When I2SSeW2 (space group Imm2, no. 44) is calculated with HSE06, the theoretical lowest direct bandgap is 2.05 eV. We ran HSEsol on Au5KS4 (space group I4/m, no. 87) and found that its theoretical lowest direct bandgap is 1.82 eV and its volumetric mass density is 7.05 g cm⁻³. We ran HSE06 on Ag2Cs3CuP2 (space group C2/m, no. 12) and found that its theoretical lowest direct bandgap is 2.07 eV. We ran HSE06 on Br2In2SrTe2 (space group P3m1, no. 156) and found that its theoretical lowest direct bandgap is 1.77 eV. We ran r2SCAN on CrO3Tl3 (space group P63/m, no. 176) and found that its theoretical lowest direct bandgap is 1.22 eV. We ran HSE06 on Rb3KNa2P2 (space group P3m1) and found that its theoretical lowest direct bandgap is 0.93 eV. When BrClPd (space group P-1, no. 2) is calculated with HSE06, the theoretical lowest direct bandgap is 2.46 eV. We ran r2SCAN on Sr3Al2O5Cl2 (space group I4/mmm) (no spin) and found that its theoretical lowest direct bandgap is 5.29 eV.